Simulation summary

With r2SCAN+rVV10 shifted to the HSE06 gap, we obtain for Li2Nb4O11 [C2/m, No. 12] a refractive index at long wavelengths of 2.02, an electronic permittivity of 4.09, a refractive index at 589 nm of 2.07, a birefringence at long wavelengths of 0.114, a birefringence at 589 nm of 0.124 and a Abbe number of 29. Calculations on RbGdBeSe3 [Cmcm, No. 63] with r2SCAN+rVV10 shifted to the HSE06 gap yield a refractive index at long wavelengths of 2.26, an electronic permittivity of 5.13, a refractive index at 589 nm of 2.39, a birefringence at long wavelengths of 0.132, a birefringence at 589 nm of 0.177 and a Abbe number of 12. With r2SCAN+U shifted to the HSE06 gap, we obtain for Cs2CoF6 [Fm-3m, No. 225] a refractive index at long wavelengths of 1.57, an electronic permittivity of 2.47, a refractive index at 589 nm of 1.60, a Abbe number of 31, an onset of direct absorption at 1 per μm of 4.54 eV and a calculated onset above band gap of 0.72 eV. With r2SCAN shifted to the HSE06 gap, we obtain for CaSn2S3 [P-3m1, No. 164] a refractive index at long wavelengths of 3.29, an electronic permittivity of 10.8, a refractive index at 589 nm of 4.08, a birefringence at long wavelengths of 0.015, a birefringence at 589 nm of 0.349 and an onset of direct absorption at 1 per μm of 1.48 eV. Calculations on LiPbPaS4 [Imma, No. 74] with r2SCAN+rVV10 shifted to the HSE06 gap yield a refractive index at long wavelengths of 2.47, an electronic permittivity of 6.10, a refractive index at 589 nm of 2.67, a birefringence at long wavelengths of 0.197, a birefringence at 589 nm of 0.245 and an onset of direct absorption at 1 per μm of 2.48 eV. With r2SCAN shifted to the HSE06 gap, we obtain for Sr3MnN3 [Cmcm] a refractive index at long wavelengths of 2.54, an electronic permittivity of 6.43, a refractive index at 589 nm of 2.82, a birefringence at long wavelengths of 0.172, a birefringence at 589 nm of 0.239 and an onset of direct absorption at 1 per μm of 1.83 eV. Calculations on Ca(OH)2 [P21/c] with r2SCAN shifted to the HSE06 gap yield a refractive index at long wavelengths of 1.64, an electronic permittivity of 2.68, a refractive index at 589 nm of 1.65, a birefringence at long wavelengths of 0.022, a birefringence at 589 nm of 0.022 and a Abbe number of 62. In the lab, Ca(OH)2 (hexagonal) shows a refractive index of 1.574 (anisotropic crystal). In the lab, Ca(OH)2 (portlandite, P-3m1) shows a size of the birefringence of 0.029 (optically negative). With r2SCAN+rVV10 shifted to the HSE06 gap, we obtain for C7H5NOS [P-1] a refractive index at long wavelengths of 1.91, an electronic permittivity of 3.64, a refractive index at 589 nm of 1.98, a birefringence at long wavelengths of 0.417, a birefringence at 589 nm of 0.488 and a Abbe number of 15. With r2SCAN+U+rVV10 shifted to the HSE06 gap, we obtain for RbNaCo2Cl8 [P1, No. 1] a refractive index at long wavelengths of 1.85, an electronic permittivity of 3.41, a refractive index at 589 nm of 1.99, a birefringence at long wavelengths of 0.007, a birefringence at 589 nm of 0.023 and an onset of direct absorption at 1 per μm of 2.54 eV. With r2SCAN+rVV10 shifted to the HSE06 gap, we obtain for LaAgTeSe [P21/c, No. 14] a refractive index at long wavelengths of 3.17, an electronic permittivity of 10.0, a refractive index at 589 nm of 3.73, a birefringence at long wavelengths of 0.198, a birefringence at 589 nm of 0.238 and an onset of direct absorption at 1 per μm of 1.29 eV. Calculations on YHAt2 [P63/mmc] with r2SCAN shifted to the HSE06 gap + SOC yield a refractive index at long wavelengths of 2.54, an electronic permittivity of 6.47, a refractive index at 589 nm of 2.78, a birefringence at long wavelengths of 0.009, a birefringence at 589 nm of 0.031 and an onset of direct absorption at 1 per μm of 2.81 eV. Calculations on ThOTe [P4/nmm, No. 129] with r2SCAN shifted to the HSE06 gap yield a refractive index at long wavelengths of 2.82, an electronic permittivity of 7.96, a refractive index at 589 nm of 3.30, a birefringence at long wavelengths of 0.335, a birefringence at 589 nm of 0.663 and an onset of direct absorption at 1 per μm of 1.67 eV.